First-principles data

We ran TASK on a vacant O site near the interface of SiO₂ on 4H-SiC (0001) and (000-1) (d = 0.9 Å into a-SiO₂ from interface 1, 4H-SiC(0001) Si face / a-SiO₂, 2 Si nearest neighbors) (remark: one site in one model; shallow levels aren't counted) and found that its most stable charge state from the VBM to the CBM of 4H-SiC is 0.00 e.